DFT results

| Formula | System | Method | Remark | Result |
|---|---|---|---|---|
| amorphous indium gallium zinc oxide with an atomic ratio of In:Ga:Zn = 2:1:2 | In atom (bonded to 4 O; 3.49 Å from the defect) at an O vacancy (charge 0; the missing O was bonded to 1 In, 1 Ga and 1 Zn; nearest metals Ga at 1.6 Å, Zn at 1.6 Å, In at 2.0 Å, In at 3.5 Å and Ga at 3.6 Å) | r2SCAN | not checked against measurements; a learned potential made the glass; with the core hole its sign may differ | initial-state In 1s core-level binding energy shift relative to the In average in the defect-free film -0.01 eV; initial-state contribution to the In 1s binding energy shift, referenced to the same atom with no defect present 0.05 eV |
| gaseous MoCp(NO)⁻ | quartet, anion of: (cyclopentadienyl)(nitrosyl)molybdenum | ωB97M-V//ωB97X-D3(BJ) | the doublet is spin-contaminated, so the true gap may differ much | electronic energy of the doublet relative to the quartet 0.47 eV |